DFT results

KLaZr2O6 (Pmm2) by SevenNet-l3i5 (machine-learned potential) → compression modulus 132 GPa
PtGaAl (R-3m, #166) by PET-OMat-S (machine-learned potential) → compression modulus 110 GPa
L12 Ag3In (Pm-3m) by r2SCAN → compression modulus 92 GPa
wurtzite InP (P63mc) by PBEsol → compression modulus 68 GPa [expt.: InP (zincblende, F-43m): bulk modulus 72 GPa]
B2 ScAl (Pm-3m), on the lattice of ScPt by LDA → compression modulus 115 GPa
PbZrS$_{2}$F$_{2}$ (P4mm, #99) by SevenNet-0 (machine-learned potential) → compression modulus 25 GPa
TlI (Cmcm, #63) by r²SCAN+rVV10 → compression modulus 18 GPa [expt.: bulk modulus 17.1 GPa]
wurtzite InSb (P63mc) by BLYP → compression modulus 29 GPa [expt.: InSb (F-43m): bulk modulus 46.9 GPa]